Simulation summary

Hole carriers in alpha-niobium hemicarbide in Pnma was studied in r2SCAN + SOC (remark: The undoped crystal's own electrons and holes change the coefficient by 10 μV/K or more up to 10²¹ per cm³ at 300 K, up to 10²¹ at 600 K and up to 10²¹ at 900 K, and the second set's often at heavier doping and lower temperature too. Those values, of which some even have their sign reversed, hang on the overlap, and on giving electrons and holes the same relaxation time. r2SCAN can close a real gap), where its Seebeck coefficient (1e+18 cm⁻³ doping, 900 K) equals -49 μV/K, its Seebeck coefficient (1e+19 cm⁻³ doping, 900 K) equals -49 μV/K, its Seebeck coefficient (1e+20 cm⁻³ doping, 900 K) equals -48 μV/K and its Seebeck coefficient (1e+21 cm⁻³ doping, 900 K) equals -34 μV/K. Within r2SCAN + SOC, free carriers (electrons) in WMoSeS₃ in P3m1 (remark: The undoped crystal's own electrons and holes change the coefficient by 10 μV/K or more up to 10¹⁸ per cm³ at 900 K, and the second set's often at heavier doping and lower temperature too. Those values hang on the gap, and on giving electrons and holes the same relaxation time. r2SCAN usually makes a gap too narrow. HSE06 gives these bands a gap of 1.08 eV) is found to have a Seebeck coefficient (1e+18 cm⁻³ doping, 900 K) of -301 μV/K, a Seebeck coefficient (1e+19 cm⁻³ doping, 900 K) of -419 μV/K, a Seebeck coefficient (1e+20 cm⁻³ doping, 900 K) of -242 μV/K and a Seebeck coefficient (1e+21 cm⁻³ doping, 900 K) of -126 μV/K. Free carriers (electrons) in Rb₂(OH)Br in P2₁/m was studied in HSE06 + SOC, where its Seebeck coefficient (1e+18 cm⁻³ doping, 900 K) equals -518 μV/K, its Seebeck coefficient (1e+19 cm⁻³ doping, 900 K) equals -322 μV/K and its Seebeck coefficient (1e+20 cm⁻³ doping, 900 K) equals -143 μV/K. Within HSE06 + SOC, holes in C3H4KN7O in P21 (remark: The holes are so heavy that they may hop rather than move in bands, which the calculation assumes) is found to have a Seebeck coefficient (1e+18 cm⁻³ doping, 900 K) of 797 μV/K, a Seebeck coefficient (1e+19 cm⁻³ doping, 900 K) of 599 μV/K, a Seebeck coefficient (1e+20 cm⁻³ doping, 900 K) of 400 μV/K and a Seebeck coefficient (1e+21 cm⁻³ doping, 900 K) of 199 μV/K. Free carriers (electrons) in AgBiO₂ in P2₁/m was studied in HSE06 + SOC, where its Seebeck coefficient (1e+18 cm⁻³ doping, 900 K) equals -553 μV/K, its Seebeck coefficient (1e+19 cm⁻³ doping, 900 K) equals -356 μV/K, its Seebeck coefficient (1e+20 cm⁻³ doping, 900 K) equals -175 μV/K and its Seebeck coefficient (1e+21 cm⁻³ doping, 900 K) equals -85 μV/K. Hole carriers in SrAl₂(PO₄)₂F₂ in P2₁2₁2₁ was studied in r2SCAN + SOC (remark: The holes are so heavy that they may hop rather than move in bands, which the calculation assumes), where its Seebeck coefficient (1e+18 cm⁻³ doping, 900 K) equals 839 μV/K, its Seebeck coefficient (1e+19 cm⁻³ doping, 900 K) equals 641 μV/K, its Seebeck coefficient (1e+20 cm⁻³ doping, 900 K) equals 442 μV/K and its Seebeck coefficient (1e+21 cm⁻³ doping, 900 K) equals 244 μV/K. Hole carriers in fcc scandium(III) hydride was studied in r2SCAN + SOC (remark: The undoped crystal's own electrons and holes change the coefficient by 10 μV/K or more up to 10²¹ per cm³ at 300 K, up to 10²¹ at 600 K and up to 10²¹ at 900 K, and the second set's often at heavier doping and lower temperature too. Those values, of which some even have their sign reversed, hang on the overlap, and on giving electrons and holes the same relaxation time. r2SCAN can close a real gap. HSE06 gives these bands no gap), where its Seebeck coefficient (1e+18 cm⁻³ doping, 900 K) equals -8 μV/K, its Seebeck coefficient (1e+19 cm⁻³ doping, 900 K) equals -8 μV/K, its Seebeck coefficient (1e+20 cm⁻³ doping, 900 K) equals -7 μV/K and its Seebeck coefficient (1e+21 cm⁻³ doping, 900 K) equals 7 μV/K. Within r2SCAN + SOC, hole carriers in IrSi₃P₃ in P2₁ is found to have a Seebeck coefficient (1e+18 cm⁻³ doping, 900 K) of 740 μV/K, a Seebeck coefficient (1e+19 cm⁻³ doping, 900 K) of 543 μV/K, a Seebeck coefficient (1e+20 cm⁻³ doping, 900 K) of 345 μV/K and a Seebeck coefficient (1e+21 cm⁻³ doping, 900 K) of 150 μV/K.